| Formula | Space group | Case | Theory | Theoretical Eg (direct) [eV] |
|---|---|---|---|---|
| ordered Al₀.₇₅In₀.₂₅N | No. 139 | +1.2% uniaxial strain along [001] | HSE06@PBE | 4.663 |
| ordered Cd₀.₅Zn₀.₅Se₀.₅Te₀.₅ | No. 160 | +1.6% biaxial strain in the (0001) plane, other dimensions held | HSE06@PBE | 1.295 |
| lead scandium tantalate | No. 123 | - | HSE06 hybrid DFT | 3.169 |
| MgSnO2 | P3m1 | - | DFT (PBEsol) | 1.233 |